We ran DD-PBE0 on oxygen vacancy in amorphous indium–gallium oxide (In:Ga atomic ratio 1:5) (remark: a learned potential made the glass; may be too deep; leaves out levels buried in the valence band) and found that its standard deviation over sites of the filled Kohn-Sham defect level (charge 0) is 0.44 eV. We ran LAK with a full core hole on r2SCAN geometries on a random O atom in non-crystalline In–Ga–Zn oxide with [In]:[Ga]:[Zn] = 1:1:2 (non-defective) (remark: such values missed their lab check; a learned potential made the glass) and found that its onset of the O K-edge absorption (where the cross-section reaches 0.25 Mb, with 1 eV broadening, calibrated to ZnO's measured peak, mean over 32 sites) is 532.00 eV, its onset of the O K-edge absorption (where the cross-section reaches 0.25 Mb, with 1 eV broadening, calibrated to ZnO's measured peak, lowest of 32 sites) is 531.12 eV, its onset of the O K-edge absorption (where the cross-section reaches 0.25 Mb, with 1 eV broadening, calibrated to ZnO's measured peak, highest of 32 sites) is 532.65 eV, its scatter (1σ) of the onset of the O K-edge absorption (over 32 sites) is 0.39 eV, its onset of the O K-edge absorption (where the cross-section reaches 0.25 Mb, with 1 eV broadening, calibrated to ZnO's measured peak, mean over the 3 sites where it's bonded to 2 Ga and 1 Zn) is 532.56 eV and its onset of the O K-edge absorption (where the cross-section reaches 0.25 Mb, with 1 eV broadening, calibrated to ZnO's measured peak, mean over the 4 sites where it's bonded to 1 Ga and 2 Zn) is 532.17 eV. We ran ωB97M-V//ωB97X-D3(BJ) on gaseous RuO2I (name: iododioxoruthenium) and found that its change in the anion's energy on relaxing from the neutral's geometry is -0.24 eV. When a gallium vacancy defect in gallium phosphide (charge -3, atom: Ga with 4 P at 2.31 to 2.39 Å, 3.8 Å from the defect) is calculated with r2SCAN, the Bader charge of Ga (ground state) is 0.77 e and the change in the Bader charge of Ga (from the perfect crystal) is -0.03 e. We ran transition-state theory on HSE06-D3(BJ)//r2SCAN+rVV10 on the reaction O-H* + HfI4 → O-HfI3* + HI (first ligand exchange) on low-cristobalite SiO2(101) with 4.9 single silanol groups per square nanometre (cell cross-section 1.63 nm² parallel to the surface) (remark: r2SCAN+rVV10 missed its lab check on barriers; a lower path may exist; the products lie above the transition state) and found that its log10 of the rate constant of crossing the barrier in s⁻¹ (from the adsorbed state, 100 °C) is 7.2, its log10 of the rate constant of crossing the barrier in s⁻¹ (from the adsorbed state, 200 °C) is 8.2, its log10 of the rate constant of crossing the barrier in s⁻¹ (from the adsorbed state, 300 °C) is 8.9 and its log10 of the rate constant of crossing the barrier in s⁻¹ (from the adsorbed state, 400 °C) is 9.3. We ran r2SCAN on Sb_i migration in A-type lanthanum oxide (path: the lowest for long-range travel within one plane, charge -1) (remark: not checked against measurements) and found that its migration barrier is 0.09 eV, its migration volume (positive if pressure raises the barrier) is 9.1 Å³, its slope of the migration barrier with tensile biaxial strain in the (001) plane is 22 meV/%, its slope of the migration barrier with tensile strain under uniaxial stress along [100] (minimum over orientations) is -4 meV/% and its slope of the migration barrier with tensile strain under uniaxial stress along [100] (maximum over orientations) is 19 meV/%. We ran transition-state theory on optB88-vdW//r2SCAN+rVV10 on the reaction RuO4 → RuO3* + O* at a full inhibitor layer of CF3COOH (bound by CF3COOH → C2O2F3* + ½ H2; 5.6 per nm²) on bare TiN(100) (1.78 nm² cell, gas at 10 Pa) (remark: not checked against measurements; from a constrained structure, not a true saddle; its electronic state is in doubt; other bonds change too; the inhibitors move aside, over an unknown barrier; the product can fall back, so it assumes a further step that takes 1 s; the top may be a constrained point on the way into the layer; with estimated vibrations) and found that its log10 of the net rate per site in s⁻¹, ignoring competing reactions (150 °C) is -22.6, its log10 of the net rate per site in s⁻¹, ignoring competing reactions (250 °C) is -18.3 and its log10 of the net rate per site in s⁻¹, ignoring competing reactions (350 °C) is -16.7. We ran optB88-vdW//PBE0-D3(BJ) on the gas-phase reaction Al(C2H5)2(dmap) → Al(CH3N(CH2)CH2CH(CH3)O)(C2H5) + C2H6 (dmap: 1-dimethylamino-2-propoxide) (remark: the same calculation in ωB97M-V missed its lab check on main-group barriers) and found that its activation enthalpy at 298 K (one step) is 208.4 kJ/mol. We ran rev-vdW-DF2 on the band of the antisymmetric N-H stretch of hydrogen-bonded NH2 bonded to Si (one mode per cell) at the reacting site before the step N-MoF5* + N2H4 → N-MoF4(NHNH2)* + HF (earlier: MoF6 binds at N-H and loses F as HF; one surface proton had also moved) on (0001) face of beta-Si3N4 carrying 6.0 NH2 sites and 6.0 NH sites per nm² (cell covering 1.5 square nanometres) and found that its mean length of the stretching bonds is 1.022 Å. We ran ωB97X-D3(BJ) on gaseous VO(OMe)2⁺ (singlet, cation of: dimethoxooxovanadium) and found that its zero-point energy is 2.412 eV. When an O atom (bonded to 1 Ga and 2 Zn; 2.97 Å from the defect) (the lower in shift of 2 such) at an O vacancy holding one H (charge +1; as H on metal; the missing O was bonded to 2 Ga and 2 Zn; nearest metals Zn at 1.8 Å, Zn at 2.0 Å, Ga at 2.5 Å, Zn at 3.0 Å and Ga at 3.0 Å) in a-Ga-Zn-O (cation ratio Ga:Zn = 1:1) is calculated with r2SCAN (remark: not checked against measurements; a learned potential made the glass; without the cell's charged background, about 0.2 eV higher per unit of positive charge; with the core hole its sign may differ), the initial-state O 1s binding-energy shift (relative to its element's mean in the defect-free film) is -0.53 eV and the initial-state O 1s binding-energy shift (relative to the same atom without the defect) is 0.07 eV. We ran r2SCAN molecular dynamics on the recoil ejection of SiF2 from the surface of fluorine-modified silicon (100) (starting surface: clean, p(2×2) asymmetric dimers, amount added: 10.2 atoms/nm²) (SiF2 group with 2 Si–Si bonds to the solid and its Si at 1.49 Å below the outermost atom, launched as a whole with 5.413 eV along the outward normal, 1.18 nm² surface cell, T = 0 K, single trajectory) and found that its kinetic energy of the SiF2 along the normal (at 14.33 fs) is 4.49 eV, its kinetic energy of the SiF2 along the normal (at 28.68 fs) is 2.99 eV, its kinetic energy of the SiF2 along the normal (at 48.59 fs) is 1.39 eV, its kinetic energy of the SiF2 along the normal (at 87.82 fs) is 0.22 eV, its kinetic energy of the SiF2 along the normal (at 149.93 fs) is 0.32 eV and its kinetic energy of the SiF2 along the normal (at 198.97 fs) is 0.40 eV.